First-principles data

We ran HSE06+D3 on Tl₄H₄TeSe₃ (P1, no. 1) and found that its mean separation ⟨d⟩ between tellurium and its 9 closest neighbors is 3.398 Å.